Simulation summary

crystal	system	method	remark	result
OH-functionalized Si(100)-(2×1) with one OH/H pair on each dimer, identically oriented throughout the row	reaction O-H* + BCl3 → O-BCl2* + HCl (first ligand exchange), slab area 1.18 nm² per cell	r²SCAN+rVV10	-	change in the slab's outward dipole per supercell on going from the initial surface to the saddle point -0.44 e Å; q_Hirshfeld(reacting O) at the TS -0.17 e; q_Hirshfeld(reacting H) at the TS 0.11 e; q_Hirshfeld(reacting B) at the TS 0.20 e; q_Hirshfeld(reacting Cl) at the TS -0.19 e; change in outward dipole moment per cell from the pre-reaction to the post-reaction surface (any gaseous product removed) -0.22 e Å
(101) face of low cristobalite (SiO2) bearing 4.9 F atoms per nm²	etch step (*O)3SiF + Cl(g) → (*O)2SiClF + *O• (Cl• breaking the Si-O back bond, from the Si side), supercell cross-section 1.63 nm²	r²SCAN+rVV10	-	change Δp in the outward component of the cell's electric dipole moment from the starting surface to the final state with products adsorbed 0.02 e Å
β-Si3N4(0001) with 6.0 NH2 and 6.0 NH per nm²	etch step (*N)2(*NH)Ge(NH2) + HCl(g) → (*N)2(*NH)GeCl + NH3(g) (HCl replacing NH2; Ge in place of the reacting Si atom), 1.50 nm² cell	r²SCAN+rVV10	the saddle covers only a later part of the step	μ⊥(TS) − μ⊥(initial surface) per cell, positive toward the vacuum -0.35 e Å
Ge(110), with one H on each top Ge atom	etch step (*Ge)(*GeH)2GeH + H2O(g) + H2O(g) → (*Ge)(*GeH)GeH(OH) + *GeH2 + H2O(g) (H2O breaking the Ge-Ge chain bond, with a second H2O as the proton's relay), 1.36 nm² cell	r²SCAN+rVV10	-	μ⊥(TS) − μ⊥(initial surface) per cell, positive toward the vacuum 0.10 e Å; change in outward dipole moment per cell after the reaction step and removal of any gaseous product, relative to the surface before the step -0.15 e Å
Si0.5Ge0.5(100)-(2×1), with one Cl on each dimer atom	etch step (*Ge)(*Si)(*SiCl)GeCl + HCl(g) → (*Ge)(*SiCl)GeCl2 + *SiH (HCl breaking the Ge-Si back bond), at the Ge that starts bonded to Cl at 2.16, Si at 2.41, Si at 2.47 and Ge at 2.44 Å, whose 2.41 Å bond breaks, 1.22 nm² cell	r²SCAN+rVV10	one random arrangement of the alloy; other bonds change too; the product probably lies well above its usual form	change Δp in the outward component of the cell's electric dipole moment from the starting surface to the final state with products adsorbed 0.03 e Å